First-principles data

monoclinic SnTiPbBaO₆ in Pm, no. 6; HSE06 (remark: doubtful: it includes the strain energy of another functional's geometry); ΔE_mix vs. Pmm2 BaPbTi₂O₆ and Pmm2 BaPbSn₂O₆: 3.677 meV per atom